DFT-HSE06 run on substitutional F on the N site (F_N) in freestanding monolayer h-BN (remark: depends on the cell's size; not checked against measurements) finished: formation energy when neutral (from F2 gas and N2 gas) = 2.18 eV
rev-vdW-DF2 run on Sb-for-Mo substitution in a freestanding 2H-phase MoSe2 monolayer (remark: not checked against measurements) finished: formation energy when neutral (from solid Sb and bcc Mo) = 4.65 eV
DFT-HSE06 run on an adatom of Cl on free-standing monolayer GaSe (remark: not checked against measurements) finished: formation enthalpy of the neutral defect with respect to Cl2(g) = 0.21 eV
rev-vdW-DF2 run on freestanding 2H-WS2 (monolayer, 4% biaxial tensile strain) with one adsorbed O atom (remark: not checked against measurements) finished: formation enthalpy of the neutral defect with respect to O2(g) = -0.52 eV
r²SCAN+rVV10 run on O2 substituting for S in freestanding monolayer 2H-MoS2 (remark: not checked against measurements) finished: neutral formation energy from O2 gas and α-S = -1.89 eV
r²SCAN+rVV10 run on B-for-Se substitution in a freestanding 2H-phase WSe2 monolayer (remark: a lower bound, as the guest's own compounds aren't counted; not checked against measurements) finished: E^f[D^0] at the W-rich limit, with α-B as the B reservoir = 2.62 eV, E^f[D^0] at the Se-rich limit, with α-B as the B reservoir = 3.43 eV
rev-vdW-DF2 run on Zr-for-Mo substitution in a freestanding 2H-phase MoTe2 monolayer (remark: a lower bound, as the guest's own compounds aren't counted; not checked against measurements) finished: E_form (neutral, Mo-rich, hcp Zr reservoir) = -0.83 eV, E_form (neutral, Te-rich, hcp Zr reservoir) = -1.36 eV